Computed values

Within r2SCAN meta-GGA, orthorhombic Cr2B3 (space group Cmcm, No. 63) (no spin) is found to have a density of 5.87 g/cm^3, an atomization energy per atom of 5.44 eV per atom and a N(EF) of 0.60 per eV per atom. When Cr2B3 (orthorhombic, Cmcm) is measured, the density is 5.6 g/cm³.
monoclinic PdAg2 (space group C2/m, No. 12) was studied in r2SCAN meta-GGA, where its density equals 10.89 g/cm^3, its energy relative to competing phases equals 7 meV atom⁻¹, its atomization energy per atom equals 3.35 eV per atom and its N(EF) equals 0.29 per eV per atom.